Relaxed structures from a DFT study of Ag on Zn's site next to Al on Zn's site in ZnO (P63mc)

They can include metastable forms, forms that only their symmetry keeps from distorting, and reference structures, such as a clean host or a free molecule. Many lattices were held, and may come from another functional. Learned potentials proposed many of the starting structures, and made any amorphous part.

A supercell with the defect (1 Ag, 1 Al, 36 O and 34 Zn atoms, charge +1, net moment 1 μB), relaxed in r2SCAN:
72
Lattice="1.6177 -8.4059 -5.2115 -1.6177 8.4059 -5.2115 9.7063 0 -5.2115" pbc="T T T"
O 8.083 -0.923 -13.664
Zn 9.697 -1.866 -13.028
Zn 8.107 0.931 -13.031
O 8.045 0.924 -11.071
O 6.472 3.712 -11.082
O 8.068 6.552 -11.056
O 8.094 -4.855 -10.985
O 6.492 -1.914 -11.043
O 9.676 -1.897 -11.047
O 4.891 0.903 -11.028
Zn 3.244 1.846 -10.48
Zn 6.462 -3.77 -10.431
Zn 9.71 -3.748 -10.417
Zn 4.867 -0.961 -10.412
Zn 1.607 -0.947 -10.414
Zn 8.079 -0.931 -10.411
Zn 6.463 1.872 -10.389
Zn 4.873 4.665 -10.423
Zn 8.059 4.685 -10.421
O 8.101 -6.55 -8.63
O 6.462 -3.766 -8.465
O 3.246 -3.738 -8.459
O 9.688 -3.745 -8.451
O 3.247 1.847 -8.466
O 1.592 4.689 -8.466
O 1.609 -0.949 -8.443
O 4.859 -0.942 -8.435
O 8.085 -0.928 -8.431
O -0.019 1.896 -8.448
O 6.483 1.869 -8.428
O 4.885 4.659 -8.443
O 8.073 4.669 -8.436
O 4.874 -6.571 -8.132
Zn 1.612 0.936 -7.878
Zn 3.224 3.733 -7.926
Zn 6.525 -7.514 -7.786
Zn 1.623 -4.664 -7.843
Zn 4.84 -4.656 -7.765
Zn 8.08 -4.682 -7.831
Zn 3.234 -1.867 -7.825
Zn 6.471 -1.89 -7.825
Zn 9.705 -1.877 -7.823
Zn 4.857 0.926 -7.816
Zn 8.085 0.927 -7.808
Zn 6.478 3.723 -7.811
Zn -0.003 3.756 -7.802
Zn 4.865 6.52 -7.814
Zn 1.622 6.55 -7.826
O 3.213 3.876 -5.972
O 1.612 -4.648 -5.865
O 6.492 -1.885 -5.85
O 1.442 0.876 -5.925
O 3.193 -7.482 -5.792
O 4.848 -4.652 -5.786
O 3.243 -1.821 -5.844
O 5.159 0.925 -5.844
O 8.004 1.027 -5.775
O -0.023 3.749 -5.823
O 1.613 6.56 -5.847
Zn 1.631 -6.49 -5.199
Zn 3.221 -3.699 -5.224
Zn 1.591 -0.947 -5.218
Zn 4.881 -0.938 -5.218
Zn 8.079 -0.929 -5.213
Al 6.515 1.845 -5.215
Zn -0.068 1.883 -5.206
Zn 1.593 4.696 -5.228
Ag 3.15 1.904 -5.112
O 1.609 -0.935 -3.246
O 4.876 -0.946 -3.242
O -0.012 1.859 -3.224
Zn 1.581 0.907 -2.561

A supercell with the defect (1 Ag, 1 Al, 36 O and 34 Zn atoms, charge +1, net moment 1 μB), relaxed in HSE06:
72
Lattice="1.6177 -8.4059 -5.2115 -1.6177 8.4059 -5.2115 9.7063 0 -5.2115" pbc="T T T"
O 8.081 -0.926 -13.664
Zn 9.695 -1.868 -13.03
Zn 8.108 0.928 -13.036
O 8.052 0.922 -11.074
O 6.47 3.711 -11.081
O 8.069 6.555 -11.057
O 8.092 -4.858 -10.984
O 6.485 -1.922 -11.043
O 9.677 -1.893 -11.047
O 4.891 0.904 -11.029
Zn 3.248 1.848 -10.473
Zn 6.462 -3.774 -10.428
Zn 9.709 -3.745 -10.417
Zn 4.865 -0.961 -10.412
Zn 1.608 -0.945 -10.417
Zn 8.074 -0.935 -10.415
Zn 6.467 1.868 -10.397
Zn 4.873 4.662 -10.417
Zn 8.057 4.686 -10.423
O 8.103 -6.549 -8.631
O 6.462 -3.767 -8.464
O 3.245 -3.737 -8.451
O 9.688 -3.743 -8.451
O 3.254 1.844 -8.461
O -0.02 1.896 -8.451
O 1.593 4.689 -8.46
O 1.607 -0.95 -8.443
O 4.859 -0.943 -8.434
O 8.084 -0.927 -8.432
O 6.487 1.868 -8.432
O 4.88 4.655 -8.432
O 8.071 4.667 -8.436
O 4.879 -6.563 -8.159
Zn 1.609 0.936 -7.894
Zn 3.219 3.729 -7.926
Zn 6.519 -7.511 -7.786
Zn 1.62 -4.663 -7.84
Zn 4.842 -4.654 -7.756
Zn 8.081 -4.68 -7.833
Zn 3.233 -1.864 -7.822
Zn 6.472 -1.891 -7.825
Zn 9.705 -1.873 -7.826
Zn 4.867 0.925 -7.821
Zn 8.087 0.928 -7.813
Zn 6.478 3.718 -7.814
Zn -0.005 3.755 -7.803
Zn 4.862 6.521 -7.814
Zn 1.619 6.554 -7.827
O 1.611 -4.646 -5.86
O 1.467 0.907 -5.925
O 3.197 3.828 -5.949
O 3.196 -7.478 -5.79
O 4.847 -4.65 -5.779
O 6.495 -1.889 -5.849
O 3.243 -1.816 -5.839
O 5.157 0.928 -5.838
O 8.001 1.026 -5.776
O -0.027 3.751 -5.825
O 1.613 6.557 -5.847
Zn 1.63 -6.489 -5.202
Zn 3.221 -3.697 -5.221
Zn 1.591 -0.944 -5.22
Zn 4.89 -0.944 -5.217
Zn 8.08 -0.931 -5.213
Al 6.516 1.844 -5.214
Zn -0.072 1.89 -5.203
Zn 1.579 4.702 -5.217
Ag 3.154 1.892 -5.134
O 1.609 -0.927 -3.247
O 4.874 -0.944 -3.241
O -0.01 1.861 -3.222
Zn 1.59 0.916 -2.558

A supercell with the defect (1 Ag, 1 Al, 36 O and 34 Zn atoms, charge +1, net moment 1 μB), relaxed in PBEsol:
72
Lattice="1.6177 -8.4059 -5.2115 -1.6177 8.4059 -5.2115 9.7063 0 -5.2115" pbc="T T T"
O 8.084 -0.925 -13.664
Zn 9.699 -1.867 -13.025
Zn 8.108 0.927 -13.028
O 8.058 0.928 -11.067
O 6.474 3.709 -11.085
O 8.066 6.55 -11.051
O 8.096 -4.841 -10.993
O 6.498 -1.899 -11.046
O 9.686 -1.892 -11.045
O 4.892 0.906 -11.031
Zn 3.239 1.835 -10.475
Zn 6.467 -3.76 -10.438
Zn 9.717 -3.744 -10.418
Zn 4.866 -0.961 -10.415
Zn 1.601 -0.944 -10.401
Zn 8.089 -0.929 -10.41
Zn 6.468 1.869 -10.389
Zn 4.872 4.665 -10.443
Zn 8.061 4.681 -10.421
O 8.096 -6.555 -8.619
O 6.455 -3.772 -8.469
O 9.687 -3.754 -8.453
O 3.246 -3.745 -8.465
O 3.244 1.849 -8.47
O 1.585 4.687 -8.482
O 4.894 4.661 -8.467
O 1.61 -0.941 -8.43
O 4.855 -0.94 -8.439
O 8.084 -0.934 -8.431
O -0.01 1.886 -8.433
O 6.477 1.864 -8.426
O 8.077 4.669 -8.437
O 4.857 -6.615 -8.132
Zn 3.228 3.741 -7.96
Zn 6.528 -7.534 -7.786
Zn 1.621 -4.673 -7.844
Zn 4.836 -4.678 -7.78
Zn 8.078 -4.686 -7.834
Zn 3.234 -1.873 -7.827
Zn 6.465 -1.892 -7.83
Zn 9.699 -1.888 -7.818
Zn 1.625 0.938 -7.834
Zn 4.847 0.927 -7.808
Zn 8.079 0.923 -7.808
Zn 6.479 3.722 -7.819
Zn -0.001 3.751 -7.803
Zn 1.619 6.54 -7.822
Zn 4.868 6.514 -7.817
O 3.222 3.935 -6.023
O 1.611 -4.658 -5.867
O 6.484 -1.881 -5.857
O 1.501 0.896 -5.878
O 3.187 -7.483 -5.788
O 4.849 -4.665 -5.805
O 3.245 -1.829 -5.848
O 5.123 0.934 -5.839
O 8.002 1.02 -5.776
O -0.02 3.748 -5.825
O 1.606 6.569 -5.843
Zn 1.626 -6.495 -5.185
Zn 3.222 -3.705 -5.238
Zn 1.606 -0.939 -5.213
Zn 4.871 -0.93 -5.22
Zn 8.073 -0.934 -5.212
Al 6.502 1.847 -5.217
Zn -0.045 1.878 -5.207
Zn 1.595 4.7 -5.236
Ag 3.164 2.046 -5.049
O 1.604 -0.952 -3.241
O 4.874 -0.96 -3.244
O -0.017 1.853 -3.223
Zn 1.555 0.879 -2.552

A supercell with the defect (1 Ag, 1 Al, 36 O and 34 Zn atoms, charge +1, net moment 1 μB), relaxed in RPBE:
72
Lattice="1.6177 -8.4059 -5.2115 -1.6177 8.4059 -5.2115 9.7063 0 -5.2115" pbc="T T T"
O 8.081 -0.92 -13.665
Zn 9.693 -1.863 -13.023
Zn 8.104 0.933 -13.027
O 8.06 0.933 -11.065
O 6.474 3.705 -11.088
O 8.061 6.552 -11.051
O 8.097 -4.851 -10.986
O 6.507 -1.902 -11.043
O 9.686 -1.889 -11.043
O 4.904 0.902 -11.031
Zn 3.24 1.821 -10.494
Zn 6.47 -3.768 -10.446
Zn 9.712 -3.744 -10.423
Zn 4.874 -0.965 -10.412
Zn 1.597 -0.949 -10.395
Zn 8.092 -0.922 -10.404
Zn 6.471 1.872 -10.374
Zn 4.875 4.669 -10.449
Zn 8.055 4.683 -10.418
O 8.096 -6.556 -8.631
O 6.45 -3.781 -8.473
O 9.682 -3.76 -8.456
O 3.253 -3.75 -8.472
O 3.247 1.841 -8.485
O 1.577 4.689 -8.49
O 4.902 4.66 -8.472
O 1.608 -0.94 -8.422
O 4.856 -0.937 -8.435
O 8.084 -0.935 -8.424
O -0.008 1.887 -8.425
O 6.474 1.861 -8.413
O 8.076 4.671 -8.434
O 4.858 -6.634 -8.104
Zn 3.225 3.736 -7.999
Zn 1.622 -4.673 -7.854
Zn 6.549 -7.543 -7.787
Zn 4.835 -4.685 -7.772
Zn 8.074 -4.695 -7.836
Zn 3.235 -1.877 -7.835
Zn 6.464 -1.9 -7.835
Zn 9.698 -1.896 -7.819
Zn 1.631 0.942 -7.83
Zn 4.838 0.928 -7.796
Zn 8.079 0.92 -7.797
Zn 6.48 3.722 -7.809
Zn -0.003 3.754 -7.799
Zn 1.622 6.541 -7.821
Zn 4.87 6.509 -7.815
O 3.225 3.945 -6.058
O 1.607 -4.657 -5.876
O 6.48 -1.876 -5.861
O 3.245 -1.825 -5.856
O 1.527 0.909 -5.868
O 3.174 -7.488 -5.783
O 4.846 -4.666 -5.796
O 5.112 0.952 -5.824
O 7.992 1.028 -5.768
O -0.022 3.752 -5.82
O 1.607 6.576 -5.841
Zn 1.621 -6.489 -5.179
Zn 3.214 -3.7 -5.248
Zn 1.608 -0.935 -5.217
Zn 4.867 -0.922 -5.225
Zn 8.069 -0.926 -5.215
Al 6.498 1.848 -5.218
Zn -0.039 1.879 -5.21
Zn 1.6 4.7 -5.246
Ag 3.174 2.09 -5.015
O 1.603 -0.962 -3.245
O 4.876 -0.968 -3.248
O -0.02 1.851 -3.225
Zn 1.541 0.865 -2.55
